Simulation summary

Task: estimate the r2SCAN on r2SCAN+rVV10 geometries result for an S atom (bonded to H and C, and to Hf of the surface) of intact adsorbed HexSH on amorphous HfO2 with 6.7 OH per nm² (coverage 0.84 per nm²) (remark: one small patch, and a learned potential made the glass).
Answer: initial-state Bader charge of S (no core hole) -0.07 e, final-state Bader charge of S, including the core-hole charge -0.12 e and number of electrons gained by the adsorbate on core-hole formation from Bader analysis, which overestimates the charge transfer 0.18

Q: What does r2SCAN give for the S_{O}–N_{O} pair in alpha-quartz silicon(IV) oxide (charge +1, atom: S with 1 N at 1.74 Å and 2 Si at 2.19 to 2.29 Å, part of the defect)?
A: The ground-state partial charge on sulfur from Bader analysis is -0.42 e.

Q: What does r2SCAN give for the S_{O}–S_{O} pair in zincite (zinc monoxide) (charge +2, atom: S with 1 S at 2.16 Å and 4 Zn at 2.33 to 2.74 Å, part of the defect)?
A: The ground-state partial charge on sulfur from Bader analysis is -0.55 e.

Q: What does r2SCAN give for S on Ru's site at the I1 stacking fault on (0001) in Ru (P63/mmc)?
A: The Bader charge on S at the site closest to the fault plane is -0.58 e, the nearest-neighbor distance of S on the site nearest the fault plane is 2.371 Å, the Bader charge on S in the bulk-like region far from the fault is -0.55 e, the distance between S and its closest neighboring atom, far from the fault is 2.366 Å and the relaxation volume Ω_rel in the bulk-like region distant from the fault is 1.6 Å³.

Task: estimate the r2SCAN on r2SCAN+rVV10 geometries result for an S atom (bonded to 2 H, and to Ni of the surface) of intact adsorbed H2S on bare (110) face of NiAl (adsorption density 1.08 nm⁻²).
Answer: initial-state Bader charge of S (no core hole) 0.04 e, final-state Bader charge of S, including the core-hole charge -0.16 e and number of electrons gained by the adsorbate on core-hole formation from Bader analysis, which overestimates the charge transfer 0.67

Q: What does r2SCAN give for a vacancy of S in 2H-MoS2 (P63/mmc) (2H polytype, at the measured lattice, charge 0) (remark: the vacancy's electrons may be shared out unevenly)?
A: The S Bader charge (mean of 6 atoms, 4.4 Å from defect centre) is -0.61 e.

Q: What does r2SCAN on r2SCAN+rVV10 geometries give for an S atom (bonded to H and C, and to Zr of the surface; donating an H bond to O) of intact adsorbed EtSH on monoclinic ZrO₂(-111) hydroxylated to 4.5 bridged OH groups/nm² (adsorption density 0.75 nm⁻²) (remark: at best metastable, as a reacted form is lower)?
A: The initial-state Bader charge of S (no core hole) is -0.13 e, the final-state Bader charge of S, including the core-hole charge is -0.12 e and the number of electrons gained by the adsorbate on core-hole formation from Bader analysis, which overestimates the charge transfer is 0.18.

Q: What does r2SCAN give for migration of the sulfur interstitial in cubic titanium(III) nitride (TiN) (Fm-3m, cubic) (kick-out configuration with S in place of N at the energy minimum, taken at the highest saddle for 3D migration, with 2 N and 2 Ti around S)?
A: The partial charge on sulfur from Bader analysis is -0.06 e and the V_Bader(S) is 11.0 Å³.

Q: What does r2SCAN give for S migration by the interstitial mechanism in Cu (Fm-3m) (at the highest saddle for diffusion in three dimensions, S next to 6 Cu, host Cu displaced off the lattice sites)?
A: The partial charge on sulfur from Bader analysis is -0.69 e and the V_Bader(S) is 13.7 Å³.

Q: What does r2SCAN give for S migration by the interstitial mechanism in Rh (Fm-3m) (at the highest saddle for diffusion in three dimensions, S next to 4 Rh)?
A: The partial charge on sulfur from Bader analysis is -0.14 e and the V_Bader(S) is 10.7 Å³.

Q: What does r2SCAN on r2SCAN+rVV10 geometries give for an S atom (in C6H13S; bonded to C, and to 4 Mo of the surface) of reacted HexSH (split into C6H13S (on Mo) and H (on Mo)) on clean (110) surface of molybdenum (adsorption density 0.89 nm⁻²) (remark: other products may be lower)?
A: The initial-state Bader charge of S (no core hole) is -0.70 e, the final-state Bader charge of S, including the core-hole charge is -0.58 e and the number of electrons gained by the adsorbate on core-hole formation from Bader analysis, which overestimates the charge transfer is 0.77.

Task: estimate the r2SCAN result for S migration by the interstitial mechanism in Ir (Fm-3m) (at the highest saddle for diffusion in three dimensions, S next to 4 Ir).
Answer: partial charge on sulfur from Bader analysis -0.12 e and V_Bader(S) 10.0 Å³